Computed values

Formula	Case	Method	Remark	Result
aluminum-magnesium-oxygen glass (28.6 at.% Al, 14.3 at.% Mg and 57.1 at.% O)	Si substituting for Al (Si_Al), average over sites	HSE06 hybrid DFT	this method failed its lab check; a learned potential made the glass; the carrier often lies away from the defect	trap level Et − Ev (+/0) 5.03 eV; trap depth Ec − Et (+/0) 0.14 eV; trap level Et − Ev (0/-) 4.22 eV; trap depth Ec − Et (0/-) 0.96 eV
amorphous HfSiO4	S on Hf's site, mean over sites	HSE06 hybrid DFT	this method failed its lab check; a learned potential made the glass	trap level Et − Ev (2+/0) 2.21 eV; trap depth Ec − Et (2+/0) 3.73 eV